Within r²SCAN, Nb replacing Ti (NbTi) in Ti2AlC MAX phase (space group P6_3/mmc, hexagonal) (1 in 16) is found to have a density of states within about 0.4 eV of the Fermi level of 0.368 states/eV per atom.
A neutral native Mg interstitial (Mg_i) in MgZr6Bi2 (space group P31m, trigonal) (27-atom cell) was studied in PBEsol, where its density of states within about 0.4 eV of the Fermi level equals 0.807 states/eV per atom.
Within r2SCAN+SOC, TaRhNi2 (space group Amm2, orthorhombic) is found to have a density of states within about 0.4 eV of the Fermi level of 0.457 states/eV per atom.
Within HSE06, TaNbMoMn (space group P4mm, tetragonal) is found to have a density of states within about 0.4 eV of the Fermi level of 0.562 states/eV per atom.
Sn replacing Ge (SnGe) in Y5Ge3 (space group P6_3/mcm, hexagonal) (1 in 12) was studied in PBEsol, where its density of states within about 0.4 eV of the Fermi level equals 0.648 states/eV per atom.
Cl replacing Te (ClTe) (5-fold site) in Ge2SbTe4 (space group P-1, triclinic) (1 in 20) was studied in AM05, where its density of states within about 0.4 eV of the Fermi level equals 0.335 states/eV per atom.
Within r2SCAN+D3(BJ)-ATM, F replacing O (FO) in La5Si3O (space group Fmmm, orthorhombic) (1 in 4) (remark: doubtful: the cells may differ in a second way, such as a distortion that only some of them made, so their differences needn't come from the stated change) is found to have a density of states within about 0.4 eV of the Fermi level of 0.777 states/eV per atom.
Within BEEF-vdW, IrPd5 (space group P-6m2, hexagonal) is found to have a density of states within about 0.4 eV of the Fermi level of 1.762 states/eV per atom.
Within WC, RuPtNiAl3 (space group P4mm, tetragonal) is found to have a density of states within about 0.4 eV of the Fermi level of 0.321 states/eV per atom.
F replacing N (FN) in La3ZnN (space group R-3c, rhombohedral) (1 in 6) was studied in HSE06, where its density of states within about 0.4 eV of the Fermi level equals 0.491 states/eV per atom.
Within LDA, Heusler LiIrGa2 is found to have a density of states within about 0.4 eV of the Fermi level of 0.407 states/eV per atom.
Al replacing Si (AlSi) (site 2 of 2) in CaZrIr4Si4 (space group P4/mmm, tetragonal) (1 in 16) was studied in r²SCAN, where its density of states within about 0.4 eV of the Fermi level equals 0.301 states/eV per atom.
Within r2SCAN+D3(BJ)-ATM, P substituting for S (6-fold site) in Nb3S4 (space group P63/m) (1 in 16) is found to have a density of states within about 0.4 eV of the Fermi level of 0.377 states/eV per atom.
Within r²SCAN, TaRuCu4 (space group F-43m) is found to have a density of states within about 0.4 eV of the Fermi level of 0.587 states/eV per atom.
Ga6AlSn (space group P4/mmm, tetragonal) was studied in LDA (remark: doubtful), where its density of states within about 0.4 eV of the Fermi level equals 0.483 states/eV per atom.
A neutral Se vacancy (next to 3 Co and 1 Cu) in CuFeCo4Se8 (space group I-4m2) (28-atom cell) was studied in PBEsol (remark: not the ground state), where its density of states within about 0.4 eV of the Fermi level equals 0.629 states/eV per atom, its spin polarisation near the Fermi level equals -11.99 %, its net spin moment of the cell equals 3.776 μB and its largest spin moment on one atom equals 1.962 μB.
Within PBEsol, a neutral native In interstitial (In_i) in Cu6InO8Cl (space group Fm-3m, cubic) (32-atom cell) is found to have a density of states within about 0.4 eV of the Fermi level of 0.395 states/eV per atom.
Zr4GeSi (space group P4/mcc, tetragonal) was studied in r2SCAN+SOC, where its density of states within about 0.4 eV of the Fermi level equals 0.499 states/eV per atom.
Within r2SCAN+D3(BJ)-ATM, a neutral Se-on-Pt antisite defect (SePt) (site 1 of 5) in Pt5S4Se3Te3 (space group P3m1, trigonal) (45-atom cell) (remark: doubtful: the average over energy may be far from the value at the Fermi level itself, and can even change the other way) is found to have a density of states within about 0.4 eV of the Fermi level of 0.224 states/eV per atom.
Within MN15-L, Pb replacing Si (PbSi) (4-fold site) in Sr2MgPd4Si3 (space group P-4m2, tetragonal) (1 in 12) is found to have a density of states within about 0.4 eV of the Fermi level of 0.490 states/eV per atom.
Within rSCAN, YbIr2 (space group Fd-3m, cubic) is found to have a density of states within about 0.4 eV of the Fermi level of 0.807 states/eV per atom.
Within PBEsol, a neutral Sb vacancy in Sc3C2Sb (space group P63/mmc) (36-atom cell) (remark: doubtful: the average over energy may be far from the value at the Fermi level itself, and can even change the other way) is found to have a density of states within about 0.4 eV of the Fermi level of 0.511 states/eV per atom.
Within HSE06, Si substituting for C in Ti4NbC4 (space group I4/m) (1 in 16) is found to have a density of states within about 0.4 eV of the Fermi level of 0.294 states/eV per atom.
Cl substituting for O (site 2 of 3) in Ba2Ir3O8 (space group C2/m) (1 in 16) was studied in HSEsol (remark: doubtful: the average over energy may be far from the value at the Fermi level itself, and can even change the other way), where its density of states within about 0.4 eV of the Fermi level equals 0.190 states/eV per atom.
Within optB88-vdW, Sn substituting for In in Nb2Ir2In (space group P4/mbm) (1 in 6) is found to have a density of states within about 0.4 eV of the Fermi level of 0.528 states/eV per atom.
Au replacing Ag (AuAg) in AgTaS3 (space group Cmcm, orthorhombic) (1 in 6) was studied in r2SCAN+SOC (remark: doubtful: the average over energy may be far from the value at the Fermi level itself, and can even change the other way), where its density of states within about 0.4 eV of the Fermi level equals 0.037 states/eV per atom.
Within LDA, a neutral Co-on-Ru antisite defect (CoRu) (site 3 of 4) in Ru6CoCuAl8 (space group P4/mmm, tetragonal) (32-atom cell) is found to have a density of states within about 0.4 eV of the Fermi level of 0.582 states/eV per atom.
Within r²SCAN, 6R-TaSe2 (space group R3m, rhombohedral) is found to have a density of states within about 0.4 eV of the Fermi level of 0.529 states/eV per atom.
Ga replacing Al (GaAl) (site 1 of 2) in Ni4ZnAl3 (space group P4/mmm, tetragonal) (1 in 12) was studied in PBEsol, where its density of states within about 0.4 eV of the Fermi level equals 0.476 states/eV per atom.
Within PBEsol, Pb replacing Pt (PbPt) in Ru3PtPd2Si3 (space group Pm, monoclinic) (1 in 4) is found to have a density of states within about 0.4 eV of the Fermi level of 0.708 states/eV per atom.
A neutral vacant Sn site (VSn) in AuCu4Sn (space group F-43m, cubic) (24-atom cell) was studied in r²SCAN, where its density of states within about 0.4 eV of the Fermi level equals 0.347 states/eV per atom.
A neutral Ge vacancy (site 1 of 3) in La2Ir3ZnGe4 (space group C222) (30-atom cell) was studied in r²SCAN, where its density of states within about 0.4 eV of the Fermi level equals 0.491 states/eV per atom.